formula & case & method & remark & result \\
\hline
gas-phase reaction CH3NHCN → CH2NCN + H2 & - & PBE0-D3(BJ) & the same calculation in ωB97M-V missed its lab check on main-group barriers & enthalpy of activation at 298 K for a single step 382.5 kJ/mol; transition-state entropy relative to reactants at 298 K and 1 bar, one step -7 J/(mol K) \\
gas-phase reaction As(OiPr)3 → As(OH)(OiPr)2 + propene & - & PBE0-D3(BJ) & not checked against measurements & ΔH‡ (298 K), one step 235.3 kJ/mol; STS − S_reactants at 298 K and 1 bar, single step 8 J/(mol K) \\
AlMe2(OiPr) adsorbed on bare C54-TiSi2(001) & molecular adsorption, coverage 0.64 nm⁻² & r²SCAN+rVV10 & the thin slab distorts; the surface is metastable, as it has a lower form; a bond of the surface opens & largest Al-C bond length change, adsorbed minus free molecule 0.139 Å; largest C-O bond length change, adsorbed minus free molecule 0.034 Å \\
YAG (Al5O12Y3) & Mo-for-Y substitution (Mo_Y) & HSE & - & ZPL position for hole capture by a center of charge 0 3.82 eV; reorganisation energy λ for hole capture by a centre of charge 0 1.35 eV; mean phonon energy ħω for hole capture at q = 0 58 meV; lower bound on the Huang–Rhys factor S for hole capture in charge state 0 23.1; classical activation energy for non-radiative capture of a hole by the defect with charge 0 1.13 eV; luminescence band maximum for radiative capture of a hole by the defect with charge 0 2.47 eV \\